Calculated properties

| compound | symmetry | method | result |
|---|---|---|---|
| VCoB | Cmcm | r²SCAN | reflectance (450 nm) 53 %; reflectance (550 nm) 53 %; reflectance (633 nm) 54 %; reflectance (650 nm) 54 % |
| La₂MgAu₃Al₄ | P-4m2 | r²SCAN | nearest neighbours (Au–Al) 2.53 Å; nearest neighbours (Mg–Al) 2.71 Å; nearest neighbours (La–Al) 3.35 Å |
| Ta₁₀Nb₃ | P-1 | r²SCAN | calculated band gap with spin-orbit coupling 0.00 eV |
| CaIrPtGe₂ | I-4m2 | r²SCAN | mean Bader charge (Ca) 1.43 e; mean Bader charge (Ir) -0.78 e; mean Bader charge (Pt) -0.85 e; mean Bader charge (Ge) 0.10 e |
| Sr(BF4)2 | C2/m | r²SCAN | distance to the next valence band 0.01 eV |
| BaCu₄SbAs₂ | P4/mmm | r²SCAN | interband ε2 (0.5 eV) 40; interband ε2 (0.75 eV) 28; interband ε2 (1 eV) 22; interband ε2 (1.25 eV) 18; interband ε2 (1.5 eV) 12; interband ε2 (2 eV) 6.7 |
| BaGeF₆ (barium hexafluorogermanate) | R-3 | r²SCAN | mean Bader charge (Ba) 1.79 e; mean Bader charge (Ge) 2.80 e; mean Bader charge (F) -0.77 e |
| LaPN₂ | C2/c | r2SCAN shifted to the HSE06 gap | refractive index at long wavelengths 2.35; electronic permittivity 5.54; refractive index at 589 nm 2.52; birefringence at long wavelengths 0.405; birefringence at 589 nm 0.500; onset of direct absorption at 1 per μm 2.68 eV |